Q: What does HISS give for a (010)-oriented orthorhombic LaBaNO surface (space group No. 29) (slab thickness = 8.6 Å) (remark: doubtful: it includes the strain energy of another functional's geometry)?
A: The surface energy is 0.46 J/m2.